Crystal	Symmetry	Case	Method	Remark	Result
a single Mo adatom on Ta(110) under 3% of biaxial tension	-	-	r2SCAN+rVV10	this method missed its lab check on metal adatoms; the program warned about an electronic state	adsorption energy relative to the free atom (negative = bound) -4.940 eV
bimolecular metathesis of gaseous Si(CH3)3(N(CH3)2) and Si2H6 to gaseous SiH(CH3)2(N(CH3)2) and CH3SiH2SiH3	-	-	r2SCAN-D4//ωB97X-D3(BJ)	not checked against measurements	ΔH_rxn at 298 K 7.9 kJ/mol
*NH2 → *NH + *H on C54-TiSi2(111) (Si-terminated)	-	-	optB88-vdW//rev-vdW-DF2	the same calculation in rev-vdW-DF2 missed its lab check	activation energy from the adsorbed reactant 1.13 eV
antipolar orthorhombic (Pbca) ZrO2 with Pb on 9.38% of the cation sites and compensating vacancies on 4.69% of the O sites	-	stress-free, one quasi-random Zr29Pb3O61 cell	HSE06 on r2SCAN+rVV10 geometries	not checked against measurements	offset of the highest occupied level from that of the polar Pca2_1 phase, aligned at the anions 0.03 eV; CBM relative to the polar Pca21 phase's CBM, anion-aligned 0.01 eV
gas-phase protolysis SiH3N(CH3)2 + N2H4 → SiH2(N(CH3)2)(NHNH2) + H2	-	-	PBE0-D3(BJ)//ωB97X-D3(BJ)	-	ΔH_rxn at 298 K -55.6 kJ/mol
gas-phase dissociative ionization e⁻ + PH2Me → PHMe + H⁺ + 2 e⁻	-	-	PBE0-D3(BJ)//ωB97X-D3(BJ)	not checked against measurements	reaction threshold energy from thermochemistry at 0 K 16.92 eV
the gas-phase dissociative ionization e⁻ + GeHCl2 → GeHCl⁺ + Cl + 2 e⁻	-	-	B2GP-PLYP-D3(BJ)//ωB97X-D3(BJ)	not checked against measurements	reaction threshold energy from thermochemistry at 0 K 11.88 eV
gas-phase reaction RhCp(cod) + NH3 → Rh(NH2)(cod) + CpH	-	cod: 1,5-cyclooctadiene	r2SCAN-D4//PBE0-D3(BJ)	not checked against measurements	enthalpy of reaction at 298 K 199.4 kJ/mol
gas-phase dissociative electron attachment e⁻ + MgCp(NHMe) → MgCp + NHMe⁻	-	-	B2GP-PLYP-D3(BJ)//ωB97X-D3(BJ)	not checked against measurements	reaction threshold energy from thermochemistry at 0 K 2.78 eV
scandium-doped wurtzite AlN (16.7% of cation sites)	-	(0001) thin film, in-plane biaxial strain +1%, one Al40Sc8N48 quasirandom supercell, homogeneous ferroelectric switching along the path through the planar h-BN-like configuration	r2SCAN	not checked against measurements	energy barrier for polarization reversal 267.6 meV per formula unit; energy difference between the reversed and initial states at fixed dopant positions 0.9 meV per formula unit
InP	F-43m	antiphase boundary on (110), after sliding sideways from the ideal structure, under 3% tensile strain along the plane's normal, counting the work against that constant stress, repeated every 30 Å	HSE06 on r2SCAN geometries	not checked against measurements	theoretical BGN 0.354 eV; ΔE_VBM (E_VBM minus that of the perfect crystal) 0.330 eV; conduction-band-edge shift with respect to the defect-free crystal, ΔE_CBM -0.025 eV; theoretical band gap of the perfect crystal 1.090 eV
gaseous Rh(O2CH)⁻	-	quartet, anion of: (formato)rhodium	r2SCAN-D4//ωB97X-D3(BJ)	the doublet is spin-contaminated, so the true gap may differ much; a ground state's spin is unsure	change in electronic energy from quartet to doublet 0.10 eV
amorphous Si3N4 with 4.3 NH2 and 4.3 NH per nm²	-	reaction CoCp(CO)2 → CoC7H5O2* (in which the surface's Si-N bond parts; CoCp(CO)2 = dicarbonyl(cyclopentadienyl)cobalt), 1.16 nm² cell	rev-vdW-DF2//r2SCAN+rVV10	r2SCAN+rVV10 missed its lab check on barriers; its edge-sharing tetrahedra may be unusually reactive; one patch of a glass that a learned potential made; the slab has a lower form	activation energy Ea referenced to the adsorbed state 1.41 eV; transition-state energy referenced to the reactants at infinite separation 0.77 eV
amorphous In-Ga-Zn oxide (In:Ga:Zn = 1:1:2)	-	In atom (with a share of the trapped electrons; neighbours O at 2.14, 2.17, 2.34 and 2.45 Å; nearest metal Zn at 2.62 Å; 1.8 Å from the defect) at an O vacancy (charge 0; the missing O was bonded to 2 In and 2 Zn; nearest metals Zn at 1.7 Å, In at 1.8 Å, In at 2.5 Å, Zn at 2.6 Å and Zn at 3.5 Å)	LAK ΔSCF on r2SCAN geometries	not checked against measurements; a learned potential made the glass	In 3d XPS binding energy shift vs. the mean over In atoms in the defect-free film -0.35 eV
Si substituting for one Al atom at a depth of 2.7 Å in Al-terminated γ-TiAl(110)	-	hkl relative to the axes of the 4-atom unit cell	rev-vdW-DF2	-	signed vertical distance of Si above the clean slab's top atoms -2.74 angstrom; off-centre displacement of the silicon atom 0.01 angstrom; minimum Si–Al interatomic distance 2.71 angstrom; minimum Si–Ti interatomic distance 2.79 angstrom; atoms-in-molecules (AIM) charge of silicon -1.61 e; maximum displacement of the host atoms 0.07 angstrom
monoclinic (P21/c) Hf0.5Zr0.5O2 with Y on 6.25% of the cation sites and Ta on 6.25% of the cation sites	-	clamped to the polar phase's (001) plane at 0% biaxial strain, in its own lowest orientation, one quasi-random Hf14Zr14Y2Ta2O64 cell	r2SCAN+rVV10	-	mean Z* of Y 3.97 e; mean Z* of Hf 5.18 e; mean Z* of Zr 5.27 e; mean Z* of Ta 6.26 e; mean Z* of O -2.61 e